Calculated properties

[r2SCAN+U] bismuth nickel rhenium oxide BiNiReO₆ (#149): atomic volume = 12.6 Å³/atom
[r²SCAN] vanadium oxide VO (#12): largest atomic magnetic moment = 2.02 μB, net magnetization = 0.00 T, min(E_non-FM) − EFM = -448 meV per magnetic atom
[GGA-PBE] manganese nickel indium germanide MnNi₆In₂Ge₄ (#191): net magnetization = 0.00 μB per atom
[r²SCAN] CaLaIr4 (R-3m): modulus of rigidity = 60 GPa, modulus of elasticity = 162 GPa